DFT results

- Cs3IO5 (Cmcm), holes: HSE06+SOC (remark: The holes are so heavy that they may hop rather than move in bands, which the calculation assumes) Seebeck coefficient S at T = 600 K and doping concentration 1e+18 cm⁻³ 820 uV/K, Seebeck coefficient S at T = 600 K and doping concentration 1e+19 cm⁻³ 622 uV/K, Seebeck coefficient S at T = 600 K and doping concentration 1e+20 cm⁻³ 423 uV/K, Seebeck coefficient S at T = 600 K and doping concentration 1e+21 cm⁻³ 220 uV/K
- Bi2GeS4 (R-3m), free holes: r2SCAN+SOC (remark: The undoped crystal's own electrons and holes change the coefficient by 10 μV/K or more up to 10¹⁸ per cm³ at 600 K and up to 10¹⁹ at 900 K, and the second set's often at heavier doping and lower temperature too. Those values hang on the gap, and on giving electrons and holes the same relaxation time. r2SCAN usually makes a gap too narrow. HSE06 gives these bands a gap of 0.73 eV) Seebeck coefficient S at T = 600 K and doping concentration 1e+18 cm⁻³ 381 uV/K, Seebeck coefficient S at T = 600 K and doping concentration 1e+19 cm⁻³ 498 uV/K, Seebeck coefficient S at T = 600 K and doping concentration 1e+20 cm⁻³ 312 uV/K, Seebeck coefficient S at T = 600 K and doping concentration 1e+21 cm⁻³ 145 uV/K
- α-alane (AlH3), free holes: HSE06+SOC Seebeck coefficient S at T = 600 K and doping concentration 1e+18 cm⁻³ 863 uV/K, Seebeck coefficient S at T = 600 K and doping concentration 1e+19 cm⁻³ 665 uV/K, Seebeck coefficient S at T = 600 K and doping concentration 1e+20 cm⁻³ 466 uV/K, Seebeck coefficient S at T = 600 K and doping concentration 1e+21 cm⁻³ 267 uV/K
- AgAlP2Se6 (C2), free holes: r2SCAN+SOC Seebeck coefficient S at T = 600 K and doping concentration 1e+18 cm⁻³ 609 uV/K, Seebeck coefficient S at T = 600 K and doping concentration 1e+19 cm⁻³ 414 uV/K, Seebeck coefficient S at T = 600 K and doping concentration 1e+20 cm⁻³ 238 uV/K, Seebeck coefficient S at T = 600 K and doping concentration 1e+21 cm⁻³ 118 uV/K